Simulation summary

Calculations on the point defect S_Te in chalcopyrite AgInTe2 (1-in-16 replacement) with HSE06 (remark: doubtful: it includes the strain energy of another functional's geometry) yield a substitutional energy of -0.05 eV.

Calculations on Nb4B2SnGe in P-6m2 with r2SCAN yield a volume of 15.7 Å3/atom.